DFT results

Compound; Case; Functional; Remark; Magnitude of the negative IR difference peak per cell, as the intensity of one line of equal height [km/mol]
α-cristobalite SiO2(101) with 4.9 single silanols per nm²; "loss peak (mostly the antisymmetric Si-O stretch of O bonded to two Si) in the infrared difference spectrum (after less before, reacting groups only, field normal to the surface, 20 cm-1 line width) of the step O-SiMe3* + Si2Cl6 → O-Si(SiCl3)Cl2* + SiMe3Cl (earlier: SiMe3(NMe2) binds at O-H and loses NMe2 as HNMe2; SiCl3 = trichlorosilyl), 1.6 nm² cell"; r²SCAN+rVV10; "not checked against measurements; the product may have lower forms"; 370